Task: estimate the HSE06 hybrid DFT result for a Sr_Hf-Ta_Hf pair in hafnium zirconium oxide HfZrO₄ (space group Pc) (polar orthorhombic phase, Hf and Zr in alternate (001) planes, charge 0, spin 1/2, about C1 symmetry, nucleus: Zr with 7 O at 2.03 to 2.29 Å, 4.01 Å from the atom with the most spin) (remark: this charge is never the stable one; the isotropic part is numerically unsure by about 3 MHz; the isotropic part lacks core polarization).
Answer: ⁹¹Zr principal hyperfine coupling constant of smallest magnitude -10.7 MHz, intermediate-magnitude principal value of the ⁹¹Zr hyperfine tensor -10.9 MHz and ⁹¹Zr hyperfine interaction tensor eigenvalue of greatest magnitude -26.2 MHz